According to r2SCAN+D4, a ZnCaSrAs₂(010) slab (Cmc2₁) (8.2 Å thick layer) has a CBM depth below vacuum of 1.84 eV.
According to HSE, the (010) surface of Pb4SnSe2Te3 (Imm2) (6.3 Å film) has a CBM depth below vacuum of 3.08 eV.
At the HSE level, the (11-20) surface of MgO (P63mc) (6.5 Å film) shows a CBM depth below vacuum of 2.11 eV. Experimentally, MgO (rocksalt, Fm-3m) has an electron affinity of 0.85 eV (300 K).
According to BEEF-vdW, the (111) surface of Rb2PdF6 (Fm-3m) (9.9 Å film) has a CBM depth below vacuum of 4.75 eV.
At the HSE12s level, an o-FeLuO₃(100) slab (5.5 Å thick layer) shows a CBM depth below vacuum of 3.03 eV.
According to r2SCAN+D3(BJ)-ATM, neutral V_S (site 2 of 2) in a sheet of ZrS₂Br₂ (periodic cell with 30 atoms) (remark: doubtful) has a CBM depth below vacuum of 4.52 eV.
According to HSE06+D3, an atomically thin sheet of ScBiTe₃ (R3m) (1 ML) (remark: doubtful) has a CBM depth below vacuum of 4.61 eV.
At the optB86b-vdW level, an ordered MgS₀.₂Te₀.₈(100) slab (I4̄m2) (9.0 Å thick layer) (remark: doubtful: the cells may differ in a second way, such as a distortion that only some of them made, so their differences needn't come from the stated change) shows a CBM depth below vacuum of 3.46 eV.
According to LDA, a SnPb₅S₆(010) slab (C2/m) (12.5 Å thick layer) has a CBM depth below vacuum of 3.67 eV.
According to GGA-PBEsol, a (100) film of K2NaScF6 (about 12 Å thick, with H for the outermost F) has a CBM depth below vacuum of 1.82 eV.
According to PBEsol+D3(BJ), an atomically thin sheet of CdCl₂ (R3̄m) (1 ML) has a CBM depth below vacuum of 3.96 eV.
According to TASK, a Sr₃BaSb₂O(100) slab (I4mm) (12.4 Å thick layer) has a CBM depth below vacuum of 1.55 eV.
According to HISS+SOC, the (010) surface of MgHg2SeTe2 (Cm) (6.8 Å film) has a CBM depth below vacuum of 3.72 eV.
According to SCAN+rVV10, the (11-20) surface of CsCaSbBr6 (P312) (14.7 Å film) has a CBM depth below vacuum of 3.45 eV.
At the HSE level, a Na₃Ba₃PBi₂(101̄0) slab (P6̄2m) (7.2 Å thick layer) shows a CBM depth below vacuum of 2.72 eV.
According to HSE, the (10-10) surface of TlCoCl3 (P63/mmc) (17.6 Å film) (remark: doubtful: this k-mesh is coarse for a metal) has a CBM depth below vacuum of 3.22 eV.